Computed values

Task: estimate the rev-vdW-DF2//r2SCAN+rVV10 result for the reaction HI(g) → I(surface) + 1/2 H2(g) on initially bare Rh(111), after adsorbing 12.1 I per nm² (0.75 nm² cell) (remark: r2SCAN+rVV10 missed its lab check; a rebuilt layer, which a real surface needn't reach; r2SCAN+rVV10's magnetism here may be an artefact).
Answer: integral reaction energy at this coverage, averaged from zero coverage -1.08 eV

Q: What does DD-RSH-CAM give for Cu in an interstitial position in tetragonal HfSiO4 (I41/amd) (remark: a lower state may be missing; the carriers may be the host's own; a further charge may be stable; a charge may not be stable; this method missed its lab check)?
A: The most positive stable charge is 3 e.

Q: What does DFT-r2SCAN give for C diffusion along the Σ11 (113)[1-10] symmetric tilt grain boundary in fcc Ir (remark: this method missed its lab check)?
A: The diffusion activation energy along [1-10], including any defect formation is 0.98 eV, the diffusion activation energy along [33-2], including any defect formation is 1.10 eV, the activation energy difference relative to bulk diffusion, along the easiest direction is -0.57 eV and the ΔQ + E_seg for the direction of lowest activation energy, with ΔQ = Qgb − Q_bulk is -1.12 eV.

Q: What does ωB97X-D3(BJ) give for the reactant complex of the gas-phase oxidative addition Rh(hfac)(CO) + CH3CH2I → Rh(C2H5)(hfac)I(CO) (singlet; hfac: hexafluoroacetylacetonate)?
A: The ΔS(298 K, 1 bar) relative to separated reactants is -168.1 J/(mol K) and the sum of Hirshfeld atomic charges Σq over the fragment from reactant 1 is -0.25 e.

Q: What does LAK with a full core hole on r2SCAN geometries give for an O atom (neighbours Ga at 1.85 Å (which has 4 O), Zn at 2.02 Å (4 O), Zn at 2.03 Å (4 O), Zn at 2.20 Å (4 O); 2.89 Å from the defect) at an O vacancy (charge 0; the missing O was bonded to 2 Ga and 1 Zn; nearest metals Ga at 1.5 Å, Ga at 1.6 Å, Zn at 2.0 Å, Zn at 2.7 Å and Zn at 3.6 Å) in amorphous gallium zinc oxide with an atomic Ga:Zn ratio of 1:2 (remark: such values missed their lab check; a learned potential made the glass)?
A: The O K-edge XAS onset shift vs. the same atom in the defect-free structure is -0.17 eV and the centre-of-gravity shift of the O K-edge absorption spectrum with respect to the same atom in the defect-free cell is 0.01 eV.

Task: estimate the rev-vdW-DF2 result for the transition-state structure for H diffusing into CoSi2(110) (Co/Si termination) (the most weakly bound atom of an adsorbed layer of 9.9 H atoms/nm² (8 per cell), with the others left on the surface, between its most stable site on the surface and that up to 2.15 Å deep) (remark: rough, as the saddle is mainly a motion of other atoms; the saddle leads to a state with another adatom moved).
Answer: H vibrational frequency (lower of two transverse modes, frozen lattice) 596 cm⁻¹ and vibrational wavenumber of H in the frozen host (upper of two modes normal to the path) 1780 cm⁻¹

Q: What does ωB97X-D3(BJ) give for the transition state of the gas-phase silylation GeH4 + Si2Cl6 → GeH3SiCl3 + SiHCl3 (singlet path)?
A: The bond-breaking Ge···H distance is 1.82 Å, the Mayer bond order of the breaking Ge–H bond is 0.28, the breaking Si–Si bond length is 2.65 Å, the Mayer bond order (MBO) of the Si–Si bond being broken is 0.55, the d(Ge–Si) of the forming bond is 2.82 Å and the Mayer bond order of the forming Ge-Si bond is 0.33.

Task: estimate the DFT-HSE06 result for N in an interstitial position adjacent to a Si dopant on a Hf site in monoclinic HfO2 (charge +2, spin 1/2, about C1 symmetry, nucleus: O with 1 N at 1.30 Å and 2 Hf at 2.18 to 2.41 Å, 1.3 Å from the atom with the most spin).
Answer: oxygen-17 hyperfine interaction tensor eigenvalue closest to zero 13.8 MHz, ¹⁷O HFC principal value Aii (second largest in magnitude) 16.8 MHz, ¹⁷O A-tensor eigenvalue of largest magnitude -96.9 MHz and core-polarization contribution to the ¹⁷O isotropic hyperfine coupling constant 29.0 MHz